LiBa2IrO6 (space group Fm-3m, No. 225) | DFT (r2SCAN) | density ρ 7.14 g/cm³ | energy relative to competing phases -55 meV atom⁻¹ | energy of cohesion 5.01 eV atom⁻¹
BiGaS3 (space group Ama2) | r2SCAN+rVV10 | density ρ 4.88 g/cm³ | energy relative to competing phases 43 meV atom⁻¹ | energy of cohesion 3.55 eV atom⁻¹
ZnIn2GeN4 (space group Pna21) | DFT (r2SCAN) | density ρ 6.57 g/cm³ | energy relative to competing phases 33 meV atom⁻¹ | energy of cohesion 3.83 eV atom⁻¹
Ta21Se4S3 (space group Cm, No. 8) | DFT (r2SCAN) | density ρ 13.76 g/cm³ | energy relative to competing phases 92 meV atom⁻¹ | energy of cohesion 7.02 eV atom⁻¹ | DOS at E_F 0.62 per eV per atom
LiGaNb2O4 (space group P63/mmc) | DFT (r2SCAN) | density ρ 6.24 g/cm³ | energy relative to competing phases 43 meV atom⁻¹ | energy of cohesion 5.90 eV atom⁻¹ | DOS at E_F 0.09 per eV per atom
Cu2CdSiS4 (space group I-42m, No. 121) | r2SCAN+rVV10 | density ρ 4.37 g/cm³ | energy relative to competing phases -15 meV atom⁻¹ | energy of cohesion 3.97 eV atom⁻¹ [observed: Cu2CdSiS4 (low-temperature, orthorhombic, Pmn21): density 4.2621 g/cm³ (X-ray density)]
CeBiOS2 (space group P4/nmm, No. 129) | r2SCAN+rVV10 | density ρ 6.57 g/cm³ | energy relative to competing phases 6 meV atom⁻¹ | energy of cohesion 5.13 eV atom⁻¹ | DOS at E_F 0.73 per eV per atom
Li2Mg2Sb2H (space group P-42m, No. 111), nonmagnetic calculation | r2SCAN+rVV10 | density ρ 3.47 g/cm³ | energy of cohesion 2.67 eV atom⁻¹